B2GP-PLYP-D3(BJ)//ωB97X-D3(BJ) run on AlH(PH3)⁺ formation from gas-phase AlH2(PH3) (e⁻ + AlH2(PH3) → AlH(PH3)⁺ + H + 2e⁻) (remark: not checked against measurements) finished: thermodynamic energy threshold E_thr at 0 K = 9.18 eV
r²SCAN-D4//ωB97X-D3(BJ) run on electron-induced dipolar dissociation of gaseous TaBr2 into Br⁻ and TaBr⁺ (remark: not checked against measurements; a ground state's spin is unsure) finished: thermodynamic energy threshold E_thr at 0 K = 8.54 eV
PBE0-D3(BJ)//ωB97X-D3(BJ) run on the gas-phase dissociative ionization e⁻ + Al(NCO)3 → Al(NCO)2 + NCO⁺ + 2 e⁻ (remark: not checked against measurements) finished: thermodynamic energy threshold E_thr at 0 K = 16.89 eV
B2GP-PLYP-D3(BJ)//ωB97X-D3(BJ) run on Cl⁺ fragment ion production via e⁻ + GaCl3(NH3) → GaCl2(NH3) + Cl⁺ + 2e⁻ in the gas phase (remark: not checked against measurements) finished: thermodynamic energy threshold E_thr at 0 K = 17.38 eV
CCSD(T)//ωB97X-D3(BJ) run on gas-phase ion-pair formation e⁻ + OEt → HCHO⁺ + CH3⁻ + e⁻, parent molecule: ethoxyl radical (remark: not checked against measurements; a structure keeps a stray imaginary mode) finished: thermodynamic energy threshold E_thr at 0 K = 11.26 eV
r²SCAN-D4//ωB97X-D3(BJ) run on gas-phase dissociative electron attachment e⁻ + Ge(CH2SiMe3)Cl3 → Ge(CH2SiMe3)Cl2 + Cl⁻ (remark: not checked against measurements) finished: thermodynamic energy threshold E_thr at 0 K = 0.33 eV
B2GP-PLYP-D3(BJ)//ωB97X-D3(BJ) run on fragmentation of gaseous W(OH)2 into W(OH) and OH⁻ upon electron capture (remark: not checked against measurements; a ground state's spin is unsure) finished: thermodynamic energy threshold E_thr at 0 K = 3.78 eV
r²SCAN-D4//ωB97X-D3(BJ) run on SeBr2⁺ formation from gas-phase SeOBr2 (e⁻ + SeOBr2 → SeBr2⁺ + O + 2e⁻) (remark: not checked against measurements) finished: thermodynamic energy threshold E_thr at 0 K = 12.59 eV
r²SCAN-D4//ωB97X-D3(BJ) run on the gas-phase dissociative electron attachment e⁻ + Si(CH2Ph)Cl3 → Si(CH2Ph)Cl2 + Cl⁻ (remark: not checked against measurements) finished: thermodynamic energy threshold E_thr at 0 K = 1.08 eV
B2GP-PLYP-D3(BJ)//ωB97X-D3(BJ) run on gas-phase dissociative ionization e⁻ + Ti(NH2)2(NMe2)2 → Ti(NH2)(NMe2)2⁺ + NH2 + 2 e⁻ (remark: not checked against measurements) finished: thermodynamic energy threshold E_thr at 0 K = 9.48 eV
B2GP-PLYP-D3(BJ)//ωB97X-D3(BJ) run on gas-phase reaction e + SiH2(NSi2H6) → NSi2H6⁺ + SiH2⁻ + e (ion-pair formation, rearranged cation) (remark: not checked against measurements) finished: thermodynamic energy threshold E_thr at 0 K = 8.53 eV
PBE0-D3(BJ)//ωB97X-D3(BJ) run on Cl⁺ fragment ion production via e⁻ + FeCl(CO) → Fe(CO) + Cl⁺ + 2e⁻ in the gas phase (remark: not checked against measurements; a ground state's spin is unsure) finished: thermodynamic energy threshold E_thr at 0 K = 17.80 eV
CCSD(T)//ωB97X-D3(BJ) run on gas-phase ion-pair formation e⁻ + GeH3(tBu) → GeH3⁻ + tBu⁺ + e⁻ (remark: not checked against measurements) finished: thermodynamic energy threshold E_thr at 0 K = 8.23 eV
PBE0-D3(BJ)//ωB97X-D3(BJ) run on gas-phase ion-pair process e⁻ + InF(OH)2 → InF(OH)⁺ + OH⁻ + e⁻ (remark: not checked against measurements) finished: thermodynamic energy threshold E_thr at 0 K = 10.08 eV
PBE0-D3(BJ)//ωB97X-D3(BJ) run on gas-phase dissociative electron attachment e⁻ + InCp → In + Cp⁻ (remark: not checked against measurements) finished: thermodynamic energy threshold E_thr at 0 K = 1.39 eV
B2GP-PLYP-D3(BJ)//ωB97X-D3(BJ) run on dissociative ionization of gaseous GaH3(C2H4) by electron impact to give GaH3 + C2H4⁺ + 2 e⁻ (remark: not checked against measurements) finished: thermodynamic energy threshold E_thr at 0 K = 10.63 eV